Calculations on Hf0.5Zr0.5O2:Ba (6.25 cat%) in the monoclinic P21/c phase with compensating V_O on 3.12% of sites (fully relaxed Hf15Zr15Ba2O62 supercell, one special quasi-random structure) with r²SCAN+rVV10 yield a density ρ of 7.866 g/cm^3 and an effective polar phonon frequency of 333 cm-1.
With rev-vdW-DF2, we obtain for solid Zn2(C6H10NS2)4 (C6H10NS2 has SMILES S=C([S-])N1CCCCC1) (crystalline molecular solid, P-1 symmetry, primitive-cell Z = 1) a density ρ of 1.637 g/cm^3.